DFT results

* Mg2CdZnTe4 (I-42m): r²SCAN heat of formation -0.80 eV atom⁻¹
* BiCd2Ag3O6 (C2/m, #12), -3% biaxial strain parallel to (010), zero out-of-plane strain: HSE calculated direct band gap 1.029 eV, elastic strain energy 26.86 meV/atom, average of the two in-plane principal stresses (tension taken as positive) -9.773 GPa
* VTa3O10 (P1, #1): GGA-PBEsol heat of formation -2.72 eV atom⁻¹
* TaVMoRu (F-43m): LDA (remark: doubtful) ⟨v_F⟩ 3.059 10⁵ m/s
* In2Ni2Sr (I4/mmm, #139): GGA-PBEsol bulk resistivity × MFP, basal plane 9.784 10⁻¹⁶ Ω m², c-axis resistivity–mean free path product 13.65 10⁻¹⁶ Ω m², Voigt-Reuss-Hill Poisson ratio ν_VRH 0.341, longitudinal wave speed c_L in a polycrystal 4.010 km s⁻¹, polycrystalline shear wave velocity 1.971 km s⁻¹, Debye temperature (elastic) 241.7 K
* KSnS3 (P-1), -1.5% biaxial strain in the (001) plane: r²SCAN (remark: without LO-TO splitting) highest-frequency Γ mode without LO–TO splitting 472 cm⁻¹
* CaGa2O4 (Fd-3m): PET-OMAD-S (machine-learned potential) modulus of rigidity (Hill average) 41.94 GPa, Young's modulus (Voigt–Reuss–Hill average) 115.4 GPa, elastic stiffness coefficient c11 185.4 GPa, elastic stiffness coefficient c12 139.2 GPa, elastic stiffness coefficient c44 62.52 GPa, Voigt-Reuss-Hill Poisson ratio ν_VRH 0.376
* HgSnSeTe (P-6m2, #187): rVV10 (remark: without LO-TO splitting) highest-frequency Γ mode without LO–TO splitting 139 cm⁻¹